First-principles data

According to r²SCAN, Cu at the Si position in alpha-quartz SiO<sub>2</sub> [P3<sub>2</sub>21] (net spin 2 μB at charge -1 and 1 μB at charge -2) (remark: such energies were too low in their lab check) has a vertical PL energy, conduction band electron captured by the defect at q = -1 of 1.59 eV, a vertical photoionization energy for electron emission from charge state -2 of 3.51 eV, a vertical emission energy for radiative capture of a hole by the defect in charge state -2 of 3.10 eV and a vertical optical ionization energy, hole to the valence band, initial charge state -1 of 5.02 eV. According to DD-r2SCAN, a defect pair of Se on a lattice site and an O interstitial defect in Si (net spin 1 μB at charge +1 and 0 μB at charge 0) (remark: such values missed their lab check) has a vertical PL energy, conduction band electron captured by the defect at q = +1 of 0.21 eV, a vertical photoionization energy for electron emission from charge state 0 of 0.25 eV, a vertical emission energy for radiative capture of a hole by the defect in charge state 0 of 0.90 eV and a vertical optical ionization energy, hole to the valence band, initial charge state +1 of 0.94 eV. At the DD-r2SCAN level, a B interstitial defect in monoclinic HfO<sub>2</sub> [P2<sub>1</sub>/c] (net spin 1 μB at charge +2 and 0 μB at charge +1, in a metastable form at charge +2) (remark: one charge is never the lowest (negative U); the host also self-traps holes; such values missed their lab check) shows a vertical emission energy for radiative capture of a hole by the defect in charge state +1 of 2.09 eV and a vertical optical ionization energy, hole to the valence band, initial charge state +2 of 5.02 eV. According to HISS, Te on O's site in beta-Ga2O3 [C2/m] (on the O site with 3 Ga neighbours at a mean 1.91 Å, net spin 0 μB at charge +6 and 1 μB at charge +5, in a metastable form at charge +6) (remark: it has rearranged away from the named sites; the same atoms are lower as another defect; one charge is never the lowest (negative U); an unsure charge correction; the host also self-traps holes; such values missed their lab check) has a vertical emission energy for radiative capture of a hole by the defect in charge state +5 of 0.08 eV and a vertical optical ionization energy, hole to the valence band, initial charge state +6 of 4.09 eV. According to HISS, Ge at the Zr position in monoclinic ZrO<sub>2</sub> (net spin 1 μB at charge -1 and 0 μB at charge -2) (remark: one charge is never the lowest (negative U); the host also self-traps holes; such values missed their lab check) has a vertical emission energy for radiative capture of a hole by the defect in charge state -2 of 2.88 eV and a vertical optical ionization energy, hole to the valence band, initial charge state -1 of 5.41 eV. At the DD-r2SCAN level, Pt at the Si position in beta-Si<sub>3</sub>N<sub>4</sub> (net spin 0 μB at charge 0 and 1 μB at charge -1) (remark: a lower electronic state was found; such values missed their lab check) shows a vertical PL energy, conduction band electron captured by the defect at q = 0 of 3.67 eV, a vertical photoionization energy for electron emission from charge state -1 of 5.33 eV, a vertical emission energy for radiative capture of a hole by the defect in charge state -1 of 1.62 eV and a vertical optical ionization energy, hole to the valence band, initial charge state 0 of 3.28 eV. According to DD-r2SCAN, interstitial W in zinc-blende SiGe [F-43m] (an ordered alloy, net spin 1 μB at charge +1 and 0 μB at charge 0) (remark: such values missed their lab check) has a vertical PL energy, conduction band electron captured by the defect at q = +1 of 0.74 eV, a vertical photoionization energy for electron emission from charge state 0 of 0.92 eV, a vertical emission energy for radiative capture of a hole by the defect in charge state 0 of 0.18 eV and a vertical optical ionization energy, hole to the valence band, initial charge state +1 of 0.36 eV. According to HISS, W at the Hf position in monoclinic ordered Hf<sub>0.5</sub>Zr<sub>0.5</sub>O<sub>2</sub> [Pc] (net spin 2 μB at charge 0 and 3 μB at charge -1) (remark: the host also self-traps holes; such values missed their lab check) has a vertical emission energy for radiative capture of a hole by the defect in charge state -1 of 3.90 eV. According to DD-r2SCAN, Cl at the C position in 4H-SiC (on the hexagonal site of C, net spin 0 μB at charge +1 and 1 μB at charge 0) (remark: the spin is unsure; a lower electronic state was found; such values missed their lab check) has a vertical PL energy, conduction band electron captured by the defect at q = +1 of 0.26 eV, a vertical photoionization energy for electron emission from charge state 0 of 1.69 eV, a vertical emission energy for radiative capture of a hole by the defect in charge state 0 of 1.81 eV and a vertical optical ionization energy, hole to the valence band, initial charge state +1 of 3.25 eV. At the HSE level, Os at the Ga position in GaN (net spin 2 μB at charge +3 and 1 μB at charge +2) (remark: such energies were too low in their lab check) shows a vertical PL energy, conduction band electron captured by the defect at q = +3 of 2.28 eV and a vertical optical ionization energy, hole to the valence band, initial charge state +3 of 0.93 eV. At the HISS level, a defect pair of an O vacancy defect and an O vacancy defect in cubic In<sub>2</sub>O<sub>3</sub> (net spin 1 μB at charge +3 and 0 μB at charge +2, in a metastable form at charge +3) (remark: one charge is never the lowest (negative U); the pair isn't bound at some charges; the host also self-traps holes; such values missed their lab check) shows a vertical emission energy for radiative capture of a hole by the defect in charge state +2 of 1.03 eV and a vertical optical ionization energy, hole to the valence band, initial charge state +3 of 2.59 eV. According to HSE, a defect pair of Y at the Al position and an Al vacancy defect in AlN (net spin 3 μB at charge 0 and 2 μB at charge -1) (remark: the spin is unsure; such energies were too low in their lab check) has a vertical PL energy, conduction band electron captured by the defect at q = 0 of 3.42 eV, a vertical photoionization energy for electron emission from charge state -1 of 4.45 eV, a vertical emission energy for radiative capture of a hole by the defect in charge state -1 of 1.15 eV and a vertical optical ionization energy, hole to the valence band, initial charge state 0 of 2.17 eV.